First-principles data

compound, case, theory, remark, result
wurtzite aluminium nitride, "Sn-on-Al substitution (SnAl), charge state -1, free-carrier scattering neglected, defect concentration 1 × 10²⁰ cm⁻³, directionally averaged", PBEsol (partly with r2SCAN force constants) + T-matrix and Boltzmann transport, the same calculation in r2SCAN missed its lab check on dopants that give free carriers; the defect's scattering is probably a little low, κ_lat(200 K) 106 W/mK; κ_lat(400 K) 74.2 W/mK; κ_lat(600 K) 57.4 W/mK
α-cristobalite SiO2(101) with 4.9 single silanols per nm², "surface O atom (bonded to Si, and to B of the adsorbate; 0.3 Å below the adsorbate-free surface's top heavy atom) beside the adsorbed product of the step O-BCl2* + H2O → O-BCl(OH)* + HCl (earlier: BCl3 binds at O-H and loses Cl as HCl), coverage 0.61 per nm²", r2SCAN+rVV10, the product may have lower forms, internuclear distance of the oxygen-silicon bond 1.61 Å; substrate–adsorbate bond distance d(O–B) 1.34 Å
"CHC(ads) layer on TiSi₂(131) (C54 phase, Si/Ti-term., a < b < c)", surface cell area 1.11 nm², optB88-vdW//rev-vdW-DF2, not checked against measurements; the surface itself rearranges; lies above a mixture of thinner and denser layers in rev-vdW-DF2, "adlayer formation energy per adsorbate at 7.2/nm², with gaseous CH₄ and H₂ as reference states 3.14 eV"
cubic rocksalt (B1) AlN with 20.8% boron substitution on the cation sublattice, "zero external stress, random alloy modelled by one Al₃₈B₁₀N₄₈ SQS", r2SCAN+rVV10, not checked against measurements, cell length a 4.051 Å
2×1-reconstructed Si(100) slab with both atoms of every dimer singly H-terminated, "surface Si atom (bonded to H and 2 Si, and to O of the adsorbate; 0.1 Å above the adsorbate-free surface's top heavy atom) beside reacted CO2 (inserted into a surface Si-Si bond), θ = 0.85 nm⁻²", r2SCAN ΔSCF on r2SCAN+rVV10 geometries, other products may be lower, "Si 2p3/2 core-level binding energy (CLBE, from the surface's pre-adsorption vacuum level, aligned to one measured peak) 105.13 eV; Si 2p3/2 CLS relative to the substrate component 1.28 eV; initial-state component of the Si 2p3/2 binding energy shift with respect to the substrate line 0.64 eV; core-hole screening contribution to the Si 2p3/2 BE shift relative to the substrate signal 0.64 eV"
amorphous InZnO_x (In/Zn = 1/2), "O atom (bonded to 2 In and 2 Zn at 1.94 to 2.34 Å), quenched structure 2, no defects", LAK on r2SCAN geometries, "such values missed their lab check; a learned potential made the glass; the sign means little, as η is near 1", C_Q(¹⁷O) -1.87 MHz
CCCHO_ads on copper (111), -, optB88-vdW//rev-vdW-DF2, the same calculation in rev-vdW-DF2 missed its lab check, "formation energy taking CH₄(g), H₂O(g) and H₂(g) as reference states 5.81 eV"
amorphous In-Ga-Zn oxide (In:Ga:Zn = 2:1:1), hydroxyl's O at interstitial H (charge +1), r2SCAN with a full core hole, such values missed their lab check; a learned potential made the glass; some sites aren't minima in HSE06; some sites include a lasting rearrangement of the glass, "center of gravity of the O K-edge absorption spectrum between 528 and 548 eV (broadened by 1 eV, calibrated against the measured peak of ZnO, highest of 16 sites) 540.12 eV; 1-standard-deviation spread in the center of gravity of the O K-edge absorption spectrum over 16 sites 0.32 eV; E_onset(defect) − E_onset(defect-free) for the O K edge of the same atom, averaged over 16 sites 1.90 eV; lowest value over 16 sites of the oxygen K-edge X-ray absorption onset shift, referenced to the same atom without the defect 1.46 eV; defect-induced shift of the O K-edge XAS onset for the same atom (highest of 16 sites) 2.37 eV; 1σ width of the distribution of O K-edge absorption onset shifts over 16 sites 0.27 eV"